{"compound": "gas-phase ion-pair formation e⁻ + Ni(EtCp)(OH) → Ni(OH)⁺ + EtCp⁻ + e⁻", "method": "PBE0-D3(BJ)//ωB97X-D3(BJ)", "remark": "not checked against measurements", "0 K thermochemical limit for the reaction [eV]": 10.13}
{"compound": "reaction SnH2(NH3)(g) + e⁻ → SnH2⁻(g) + NH3⁺(g) + e⁻", "method": "r2SCAN-D4//ωB97X-D3(BJ)", "remark": "not checked against measurements", "0 K thermochemical limit for the reaction [eV]": 9.47}
{"compound": "gas-phase dissociative electron attachment e⁻ + TeH(SMe) → TeH + SMe⁻", "method": "PBE0-D3(BJ)//ωB97X-D3(BJ)", "remark": "not checked against measurements", "0 K thermochemical limit for the reaction [eV]": 0.39}
{"compound": "gas-phase dissociative ionization e⁻ + SnCl3(acac) → SnCl3⁺ + acac + 2 e⁻", "system": "acac: acetylacetonato", "method": "PBE0-D3(BJ)//ωB97X-D3(BJ)", "remark": "not checked against measurements", "0 K thermochemical limit for the reaction [eV]": 11.66}